Simulation summary

According to PBEsol ΔSCF on r2SCAN+rVV10 geometries, a surface Zn atom (bonded to 4 O; 1.3 Å below the adsorbate-free surface's top heavy atom; one of 3 alike) beside intact adsorbed Hf(NMe2)4 on hydroxylated wurtzite ZnO(0001) (5.6 bridging OH/nm²) (surface coverage 0.92 nm⁻²) (remark: its lab check passed, but had no case like this; the slab has an unscreened polarization field; the slab's own field lowers the top's lines by roughly 0.2 eV against the substrate's; its calibration, in a metal, may not carry over; a bond of the surface opens; less sure, as electrons probably drifted into a level that the hole pulls down) has a core-level Zn 2p3/2 binding energy (from the vacuum level of the adsorbate-free surface, calibrated to one measured line) of 1024.49 eV. According to r2SCAN, an ordered alloy with Ca on 1 of 16 Mo sites in Mo (Im-3m) (neutral Mo15Ca cell of symmetry Pm-3m, in tension along [100], other stresses relaxed) has a strain energy (at 15% tensile strain) of 251.4 meV/atom. According to LAK on r2SCAN geometries, an H atom (of a hydroxyl; nearest O at 0.993 and 1.69 Å; its O has Zn at 2.01 Å (which has 3 O), In at 2.12 Å (5 O), In at 2.62 Å (7 O)) at an O vacancy holding two H (charge +2; as one H on metal and a hydroxyl; the missing O was bonded to 1 In and 3 Zn; nearest metals Zn at 1.9 Å, Zn at 2.0 Å, In at 2.2 Å, Zn at 2.2 Å and Zn at 2.8 Å) in amorphous In-Zn oxide (In:Zn = 1:2) (remark: such values missed their lab check, which had only other elements; a learned potential made the glass) has a quadrupole coupling C_Q of ²H of 0.205 MHz and a field-gradient asymmetry η of 0.08. At the DD-PBE0 on HSE06 geometries level, a Ti dopant on a Hf site (Ti_{Hf}) in HfO2 (Pca21, #29) (charge +2, spin 1, about C1 symmetry, nucleus: O with 1 Ti at 2.07 Å, 2 Hf at 2.14 to 2.31 Å and 1 O at 2.24 Å, 2.62 Å from the atom with the most spin) (remark: a lower, rearranged state exists; the electron may be partly the host's own) shows an isotropic ¹⁷O hyperfine coupling a of -31.1 MHz, an axial ¹⁷O hyperfine coupling b (A∥ = a + 2b) of -38.1 MHz, a quadrupole coupling eQVzz/h of ¹⁷O of -6.65 MHz and a net spin on the atom (in its Voronoi cell) of 0.523 electrons. According to r2SCAN, a B dopant on an Al site next to a Hf dopant on an Al site (B_{Al}–Hf_{Al}) in wurtzite AlN (defect charge -1, C1 point symmetry) (remark: the ground state's spin is unsure) has a mean distance from B to 3 N neighbours (for the defect's B) of 1.660 Å and a net spin moment of 0 μB. According to r2SCAN on HSE06 geometries, Ir on In's site in bixbyite In2O3 (Ia-3) (charge +2, spin 1, on the In site with 6 O at a mean 2.18 Å, about Ci symmetry, nucleus: In with 6 O at 2.12 to 2.28 Å, 3.37 Å from the atom with the most spin, mean of 2 alike) has a quadrupole coupling eQVzz/h of ¹¹⁵In of 153 MHz and a net spin on the atom (in its Voronoi cell) of -0.002 electrons. According to LAK on r2SCAN geometries, an O atom (bonded to 1 Ga and 3 Zn at 1.88 to 2.27 Å) in a-Ga-Zn-O (cation ratio Ga:Zn = 1:1) (non-defective cell, melt-quench realization 5) (remark: such values missed their lab check; a learned potential made the glass) has a quadrupole coupling C_Q of ¹⁷O of -3.57 MHz. At the RPBE//rev-vdW-DF2 level, the reaction Co(iPr-dad)2* → Co(CH3CH(CH3)NCHCNCH(CH3)CH3)(iPr-dad)* + H* on Co/Si-terminated CoSi(100) precovered with 5.1 Cl per nm² (1.56 nm² cell, iPr-dad: 1,4-diisopropyl-1,4-diazabutadiene) (remark: the barrier may be far too high, as the path may not begin at the reactant's lowest pose; the reactant is unbound in this method, so this means little) shows an activation barrier from the adsorbed reactant of 1.60 eV.